First-principles data

Q: What does r2SCAN give for the (110) zinc-blende Si0.5Ge0.5 surface (3.9 Å thick hydrogen-passivated film)?
A: The ionisation energy is 5.17 eV.

Task: estimate the PET-MAD-S 1.6 (machine-learned potential) result for CdMg3SeTe3 [Pmm2].
Answer: formation energy -1.02 eV/atom